Calculations on the etch step (*AsH)(*Br)2GaBr → the surface without it + GaBr3(g) (GaBr3 leaving; once the site has reacted with 3 HBr) on bare GaAs(110) (1.35 nm² cell) with RPBE//r2SCAN+rVV10 (remark: not checked against measurements; no saddle was found) yield an energy barrier of 0.18 eV.
Calculations on missing O atom with 2 H atoms added, near the boundary of amorphous HfO2 on amorphous Al2O3 (0.1 Å into the amorphous Al2O3 from interface 1) with HSE06 (remark: one site in one model) yield a net spin moment of the cell at charge +2 of 0.00 μB.
Calculations on the complex formed by a F substitutional on O and a Sc substitutional on Hf (F_O–Sc_Hf) in HfO2 [Pca21] (charge -1, spin 1/2, on the O site with 3 Hf at a mean 2.10 Å, about C1 symmetry, nucleus: Hf with 7 O at 2.04 to 2.26 Å, 3.25 Å from the atom with the most spin) with DD-PBE0 on HSE06 geometries (remark: this charge is never the stable one; the electron may be partly the host's own) yield a net unpaired spin inside the atomic Voronoi polyhedron of 0.227 electrons.
Calculations on an adlayer of CN on Al-terminated D023-ZrAl3(110) (1.47 nm² cell) with RPBE//rev-vdW-DF2 (remark: not checked against measurements; the surface itself rearranges; at best metastable in rev-vdW-DF2; may be far too high, as forms that rebuild the surface were set aside) yield a mean energy of formation per adspecies at a surface density of 10.2 nm⁻², relative to CH4(g), NH3(g) and H2(g) of 2.82 eV.
Calculations on a P atom (bonded to 3 O and C) of intact adsorbed BuPO3H2 on clean Mo(110) (coverage 0.65 per nm²) with r2SCAN on r2SCAN+rVV10 geometries yield a Bader charge on P in the ground state of 3.47 e, a final-state Bader charge of P, including the core-hole charge of 2.71 e and an increase in the adsorbate's Bader electron population with the core hole (an overestimate of the charge transfer) of 0.52.
Calculations on the complex formed by a Mg substitutional on Si and an interstitial Li atom (Mg_Si–Li_i) in α-quartz SiO2 (charge -1, atom: O with 1 Si at 1.57 Å, 1 Li at 1.86 Å and 1 Mg at 1.95 Å, 1.9 Å from the defect) with PBEsol ΔSCF on r2SCAN geometries (remark: such values missed their lab check) yield an O 1s core-level binding energy shift from the defect-free crystal of -2.61 eV.
With GGA-PBEsol, we obtain for the band of the Hf-N stretch of NH2 bonded to Hf (mixed with the motion of the slab's own bonds; one mode per cell) at the reacting site after the step N-H* + N-Hf(NH2)3* → (N)2Hf(NH2)2* + NH3 (earlier: HfCl4 binds at N-H and loses Cl as HCl, then NH3 replaces the grafted group's Cl with NH2, releasing HCl (three times)) on β-Si3N4(0001) surface terminated with 6.0 NH2 and 6.0 NH per nm² (1.5 nm² cell) (remark: such values missed their lab check in r2SCAN+rVV10; the product may have lower forms; less sure, as it couples to atoms that were held) a harm. freq. of 570 cm^-1.
Calculations on the reaction SiH2I2* → SiH2I* + I* on Si-terminated tetragonal WSi2(112) precovered with 6.4 Br per nm² (1.24 nm² cell) with optB88-vdW//rev-vdW-DF2 (remark: the same calculation in rev-vdW-DF2 missed its lab check on clean surfaces' barriers; the surface itself rearranges; the layer has a lower arrangement that the search missed; the layer rearranges into a higher form than its reference, and a lower one may exist) yield a transition-state energy relative to the adsorbed reactant of 1.91 eV.